{"compound": "thermal ALD of MoSi2 on Si-terminated tetragonal MoSi2(112) from MoCl5, then SiH3CH3", "system": "doses: 10 Pa for 2 s then 100 Pa for 10 s, with 5 s purges", "method": "a mean-field microkinetic model on r2SCAN+rVV10//rev-vdW-DF2 (worse than guessing on published processes)", "remark": "this model missed its lab check; some by-products' volatility is assumed; saturation is unsure, as dense layers rebuild the surface; no growth of MoSi2, with solid MoCl3 favoured; that may be false, as this functional puts deposition too far uphill; not yet steady", "net Mo growth per cycle at 100 °C [atoms/nm²]": 0.00, "net Si growth per cycle at 100 °C [atoms/nm²]": -0.0067}
{"compound": "thermal atomic layer deposition of Mo on Mo(111) using MoCl5, O2 and H2, pulsed in that order", "system": "doses: 10 Pa for 2 s then 100 Pa for 10 s then 100 Pa for 10 s, with 5 s purges", "method": "a mean-field microkinetic model on rev-vdW-DF2 (worse than guessing on published processes)", "remark": "this model missed its lab check; saturation is unsure, as dense layers rebuild the surface; no growth of Mo, with solid MoO2 favoured; that may be false, as this functional puts deposition too far uphill", "net Mo growth per cycle at 100 °C [atoms/nm²]": 0.00, "net Mo growth per cycle at 200 °C [atoms/nm²]": 0.00, "net Mo growth per cycle at 300 °C [atoms/nm²]": 0.00}
{"compound": "MoBr4/SiH3CH3 thermal ALD of Mo3Si (MoBr4 dosed first) on Si-terminated Mo3Si(110)", "system": "doses: 10 Pa for 2 s then 100 Pa for 10 s, with 5 s purges", "method": "a mean-field microkinetic model on rev-vdW-DF2 (worse than guessing on published processes)", "remark": "this model missed its lab check; growth from the precursor alone may be false; saturation is unsure, as dense layers rebuild the surface; no growth of Mo3Si, with solid C favoured; that may be false, as this functional puts deposition too far uphill", "net Mo growth per cycle at 300 °C [atoms/nm²]": 0.00, "net Si growth per cycle at 300 °C [atoms/nm²]": 0.00, "net Mo growth per cycle at 400 °C [atoms/nm²]": 0.00, "net Si growth per cycle at 400 °C [atoms/nm²]": 0.00}